formula; symmetry; case; functional; result
HfZrCN; R3m; Sn substituting for Zr, 1 in 7; vdW-DF-cx; D(E) averaged from about 0.4 eV below to about 0.4 eV above E_F 0.253 states/eV per atom
hcp lanthanum; -; -; PBEsol; "D(E) averaged from about 0.4 eV below to about 0.4 eV above E_F 1.752 states/eV per atom; highest Gamma-point phonon wavenumber of the calculated cell 79.57 cm⁻¹"